DFT results

KLiTa2O6 (R3, #146)
functional: AM05
remark: doubtful: it includes the strain energy of another functional's geometry
E_mix (ref. LiTaO3 and KTaO3, both R3c): 48.69 meV atom⁻¹